DFT results

PdCoAs (P4/nmm); phonons alone in PBEsol, at 300 K; mean free path of electrons at 300 K: 16.7 nm